| crystal | symmetry | system | theory | remark | result |
|---|---|---|---|---|---|
| Na2PtSe2 | Cmc21 | - | r²SCAN | - | ρ 5.91 g/cm^3; energy relative to competing phases -35 meV/atom; E_coh per atom 3.55 eV atom⁻¹ |
| WNiPt | No. 11 | neutral Ni vacancy, Ni-rich | r²SCAN | - | E_f 1.8 eV |
| Zr3CoAl5 | No. 164 | - | r²SCAN | - | formation energy -0.6 eV atom⁻¹ |
| α-AgSO4 | C2/c | - | r²SCAN+rVV10 | - | ρ 4.48 g/cm^3; energy relative to competing phases -20 meV/atom; E_coh per atom 3.99 eV atom⁻¹ |
| Ba4Zn5As4O3 | No. 53 | (310) slab | r²SCAN | on (310), next to Ba and O | r2SCAN activation energy for H2 dissociation from the gas phase 0.01 eV; r2SCAN activation energy for dissociation of adsorbed H2 0.12 eV; TS energy for H2 bond scission calculated with the r2SCAN meta-GGA 0.01 eV; r²SCAN co-adsorption energy of adjacent H2 fragments -0.83 eV |
| Al8SnO14 | No. 12 | - | HSE06 | - | calculated electronic band gap 4.2 eV |
| La8ZnGa16O35 | No. 12 | - | HSE06 | - | atomic volume 14 Å³ per atom |
| CdZn2F6 | No. 60 | (210) slab | r²SCAN | - | E_surf 0.6 J m⁻² |